rock-salt cesium fluoride, (210) slab, outermost layer half a plane of CsF, subsurface CsF by DFT (r2SCAN) => filled surface-state position with respect to the VB maximum 0.23 eV, scalar surface stress ½ Tr f (positive if tensile) 0.2 N/m
PbSe (lead selenide) (P6_3mc), (10-10) slab, outermost layer Se, subsurface 2 Pb by r²SCAN+rVV10 => scalar surface stress ½ Tr f (positive if tensile) 0.7 N/m
B82-Zr2Al (P63/mmc), (10-10) surface, ending in 2 Zr over ZrAl by DFT (r2SCAN) => work function Φ 3.2 eV
Mo0.75Nb0.25Se2 (P63/mmc), random alloy by r²SCAN+rVV10 => average Mo–Se nearest-neighbor distance 2.53 Å, average Nb–Se nearest-neighbor distance 2.58 Å
HoRbSe2 (R-3m), (0001) slab, outermost layer half a plane of Rb, subsurface Se by r²SCAN+rVV10 (remark: The ionisation energy lies outside the usual range, so it may be wrong) => scalar surface stress ½ Tr f (positive if tensile) 0.0 N/m
Nb3TaLi4O12 (R3), Nb_Ta defect by hybrid DFT (HSE06) (remark: further charges may be stable) => transition level (3+/4+) above Ev 0.89 eV, transition level (3+/4+) below Ec 4.22 eV, triple donor level (2+/3+) above Ev 1.00 eV, triple donor level (2+/3+) below Ec 4.11 eV, transition level (0/2+) above Ev 1.03 eV, transition level (0/2+) below Ec 4.09 eV
Li3Ta12O31 (Pm), (100) surface, ending in O over Ta2O2 and, on the other side, ending in O over 2 Ta by DFT (r2SCAN) => mean E_surf 0.91 J/m^2, isotropic part of the mean tensile surface stress 3.0 N/m
As2Te1.5Se1.5 (C2/m), random alloy by r²SCAN+rVV10 => average As–Te nearest-neighbor distance 2.81 Å, average As–Se nearest-neighbor distance 2.64 Å
Pt3Y5 (P6_3/mcm), (10-11) slab, outermost layer half a plane of Y, subsurface Pt by DFT (r2SCAN) => Δz of surface Y (positive away from the slab center) -0.35 Å
Ta3LuO9 (P2_1/m), (10-1) slab, outermost layer 2 O, subsurface Lu and O, from the bulk band edges by DFT (r2SCAN) => electron affinity χ 2.5 eV
VTaO4 (I4_1md), Va_V (q = 0) defect, V-rich by r²SCAN+U => ΔM_tot -5 μB
CdBeS2 (Pna21), Al on Be's site by r²SCAN with HSE06 band edges (remark: further charges may be stable) => transition level (-/+) above Ev 3.52 eV, transition level (-/+) below Ec 0.08 eV
Ti3Cu4 (I4/mmm), (101) surface, ending in half a plane of Ti over Cu and Ti by DFT (r2SCAN) => μ_loc (topmost Ti atoms) 1.20 μB
ordered Hf0.5Zr0.5O2, v_O (q = 0) defect (on the site with bonds of Zr 2.13, Hf 2.13, Hf 2.25, Zr 2.26 Å), ordered ferroelectric, q=0 by DFT (r2SCAN) (remark: this method missed its lab check) => formation energy relative to ½ O2(g) 6.44 eV
AgSCN (C2/c), (10-1) surface, ending in half a plane of Ag2N2 over C, from the bulk band edges by hybrid DFT (HSE06) => electron affinity χ 2.7 eV
Sn2Ag2Sr (I4/mmm), (103) slab, outermost layer Ag, subsurface Sn by DFT (r2SCAN) => Δz of surface Ag (positive away from the slab center) -0.56 Å
Ga2O3, Ga migration by the vacancy mechanism, β-phase, charge -3 by DFT (r2SCAN) (remark: In 90 sites r2SCAN's value is 1.57 eV, so it may not be converged with the cell's size; not checked against measurements) => single-hop diffusion barrier at the shortest hop distance of 3.04 Å 1.14 eV
Ga8As7N (F-43m), v_Ga (q = 0) defect, in the gallium-rich limit, 16e position at fractional coordinates 0.61, 0.61, 0.61 by DFT (r2SCAN) => formation energy E_f 2.8 eV
tetradymite-type Bi2TeSe2, N_Te defect by r²SCAN+rVV10 with HSE06 band edges => transition level (-/+) above Ev 0.14 eV, transition level (-/+) below Ec 1.06 eV
ScLiS2 (R-3m), (0001) slab, outermost layer half a plane of Li, subsurface S, from the bulk band edges by hybrid DFT (HSE06) => ionization potential 4.8 eV
AlFe2B2 MAB phase, dilute Cu impurity by DFT (r2SCAN) (remark: it replaces Al) => dissolution enthalpy under solute-saturated conditions 0.73 eV, relaxation volume ΔV_rel -1.8 Å³ per solute atom
α-quartz germanium dioxide, H_i–N_O complex by hybrid DFT (HSE06) => binding energy Eb for (N_O-H_i) (q = +2) formed from N_O (q = +1) + H_i (q = +1) (energy released on pairing) -0.67 eV, binding energy Eb for (N_O-H_i) (q = +1) formed from N_O (q = 0) + H_i (q = +1) (energy released on pairing) 0.68 eV, binding energy Eb for (N_O-H_i) (q = 0) formed from N_O (q = -1) + H_i (q = +1) (energy released on pairing) 2.81 eV
Ga2PtNiLa (P4/nmm), (100) slab, outermost layer Ga2PtNiLa, subsurface Ga2PtNiLa by DFT (r2SCAN) => surface energy σ 1.2 J/m^2
HfO2 (hafnium oxide), migration of the Nb_Hf–v_Hf pair, polar orthorhombic, q=-3 by RPA+ on HSE06's orbitals (remark: The r2SCAN search in the smaller supercell gave a path whose top lies 0.3 eV above this path's highest saddle in that same cell; this method missed its lab check) => migration energy along the [0 0 1] direction 2.80 eV